Simulation summary

a-InGaZnO4 (6.9 OH/nm²), surface Ga atom (bonded to 4 O, and to N of the adsorbate; 0.8 Å below the adsorbate-free surface's top heavy atom) beside intact adsorbed Ti(NMe2)4, adsorbed at a surface density of 0.86 × 10¹⁴ per cm² by HSE06 ΔSCF on r2SCAN+rVV10 geometries (remark: its lab check passed, but had no case like this; one small patch, and a learned potential made the glass; the surface is metastable, as it has a lower form; its calibration, in a metal, may not carry over) -> binding energy E_b of the gallium 2p3/2 level with respect to the vacuum level of the surface without adsorbates (calibrated to one measured line) 1121.81 eV